self-consistent phonons (a learned potential corrected by r2SCAN+rVV10, on DFT's structure as the potential relaxed it when warm) predicts that TlPtHfLi [F-43m, No. 216] (temperature: 300) has a static ω_min in the supercell (SCPH, r2SCAN-corrected ML potential, T = 300 K) of 40 cm-1, a static ω of the softest cell-doubling phonon (T = 300 K, SCPH, r²SCAN-corrected ML potential) of 55 cm-1, a static frequency of the lowest-lying zone-centre optic mode at 300 K by SCPH with an interatomic potential corrected to the r2SCAN level of 122 cm-1, a static frequency of the lowest zone-center optical phonon, if polar, at 300 K (SCPH, r2SCAN-corrected potential) of 122 cm-1, a degree of anharmonicity at 300 K (SCPH, machine-learned potential corrected to r2SCAN+rVV10) of 0.17 and a volume at 300 K from SCPH with an r2SCAN-corrected machine-learned potential of 17.28 Å³ per atom. self-consistent phonons (a learned potential corrected by r2SCAN+rVV10, on DFT's structure as the potential relaxed it when warm) predicts that ordered Mg0.5Cd0.5I2 [P-3m1, No. 164] (temperature: 300) has a static ω_min in the supercell (SCPH, r2SCAN-corrected ML potential, T = 300 K) of 10 cm-1, a static ω of the softest cell-doubling phonon (T = 300 K, SCPH, r²SCAN-corrected ML potential) of 10 cm-1, a static frequency of the lowest-lying zone-centre optic mode at 300 K by SCPH with an interatomic potential corrected to the r2SCAN level of 16 cm-1, a static frequency of the lowest zone-center optical phonon, if polar, at 300 K (SCPH, r2SCAN-corrected potential) of 16 cm-1, a degree of anharmonicity at 300 K (SCPH, machine-learned potential corrected to r2SCAN+rVV10) of 0.34 and a volume at 300 K from SCPH with an r2SCAN-corrected machine-learned potential of 35.90 Å³ per atom. self-consistent phonons (a learned potential corrected by r2SCAN, on DFT's structure as the potential relaxed it when warm) predicts that Ru2Ni2La2PbSrO12 [R3, No. 146] (temperature: 300) has a static ω_min in the supercell (SCPH, r2SCAN-corrected ML potential, T = 300 K) of 47 cm-1, a static ω of the softest cell-doubling phonon (T = 300 K, SCPH, r²SCAN-corrected ML potential) of 47 cm-1, a static frequency of the lowest-lying zone-centre optic mode at 300 K by SCPH with an interatomic potential corrected to the r2SCAN level of 59 cm-1, a static frequency of the lowest zone-center optical phonon, if polar, at 300 K (SCPH, r2SCAN-corrected potential) of 59 cm-1, a lattice anharmonicity σ for thermal plus zero-point displacements at 300 K by SCPH with an r2SCAN-corrected machine-learning force field of 0.23 and a volume at 300 K from SCPH with an r2SCAN-corrected machine-learned potential of 12.27 Å³ per atom. self-consistent phonons (a learned potential corrected by r2SCAN, on DFT's structure as the potential relaxed it when warm) gives TaTi4N5 [I4/m, No. 87] (temperature: 300) a static ω_min in the supercell (SCPH, r2SCAN-corrected ML potential, T = 300 K) of 98 cm-1, a static ω of the softest cell-doubling phonon (T = 300 K, SCPH, r²SCAN-corrected ML potential) of 105 cm-1, a static frequency of the lowest-lying zone-centre optic mode at 300 K by SCPH with an interatomic potential corrected to the r2SCAN level of 135 cm-1, a lattice anharmonicity σ for thermal plus zero-point displacements at 300 K by SCPH with an r2SCAN-corrected machine-learning force field of 0.21, a volume at 300 K from SCPH with an r2SCAN-corrected machine-learned potential of 9.83 Å³ per atom and a vibrational free energy F_vib at T = 300 K (SCPH, r²SCAN-corrected ML potential) of 47.6 meV atom⁻¹.